First-principles data

Compound  Case  Method  Remark  Reaction energy relative to isolated adsorbed species, without coadsorbate interactions [eV]
reaction MoHCp(CO)2* → MoCp(CO)2* + H* on Mo(110)  -  r²SCAN+rVV10//rev-vdW-DF2  this method puts whole depositions too far uphill  -0.42
dissociation of adsorbed CO2 into adsorbed CO and O on O-precovered Ru(10-15) (8.9 O atoms per nm²)  supercell area of 1.35 nm²  optB88-vdW//rev-vdW-DF2  not checked against measurements; the layer rearranges into a higher form than its reference, and a lower one may exist; the search may have missed a lower arrangement of the layer  0.26